ωB97X-D3(BJ) run on gaseous SiCpCl2, name: dichloro(cyclopentadienyl)silicon finished: zero-point energy = 2.393 eV
ωB97X-D3(BJ) run on gaseous SnF2(OH)⁻, singlet, anion of: difluoro(hydroxo)tin finished: zero-point energy = 0.428 eV, lowest harmonic wavenumber = 111 cm-1, highest harmonic wavenumber = 3871 cm-1
ωB97X-D3(BJ) run on gaseous MoO2Cl2(py), name: dichlorodioxo(pyridine)molybdenum finished: zero-point energy = 2.775 eV
ωB97X-D3(BJ) run on gaseous Y(EtCp)3⁺, doublet, cation of: tris(ethylcyclopentadienyl)yttrium finished: zero-point energy = 11.560 eV
ωB97X-D3(BJ) run on gaseous SbF⁻, doublet, anion of: antimony monofluoride finished: zero-point energy = 0.030 eV, harmonic wavenumber = 491 cm-1
ωB97X-D3(BJ) run on gaseous 1,3,5-C6H3F3⁺, doublet, cation of: 1,3,5-trifluorobenzene finished: zero-point energy = 2.042 eV
ωB97X-D3(BJ) run on gaseous BMe3(AsH3)⁺, doublet, cation of: (arsine)trimethylboron finished: zero-point energy = 3.757 eV
ωB97X-D3(BJ) run on gaseous La(iPrCp)3⁻, doublet, rearranged, anion of: tris(isopropylcyclopentadienyl)lanthanum finished: zero-point energy = 13.743 eV
ωB97X-D3(BJ) run on gaseous TaCl3⁺, doublet, cation of: tantalum trichloride finished: zero-point energy = 0.104 eV
ωB97X-D3(BJ) run on gaseous ZnMe2⁺, doublet, cation of: dimethylzinc finished: zero-point energy = 1.869 eV
ωB97X-D3(BJ) run on gaseous RuI2(CO)4⁻, doublet, in loosely held pieces, anion of: tetracarbonyldiiodoruthenium finished: zero-point energy = 0.864 eV
ωB97X-D3(BJ) run on gaseous SiH3(OSiMe3)⁺, doublet, cation of: (trimethylsiloxy)silane finished: zero-point energy = 3.779 eV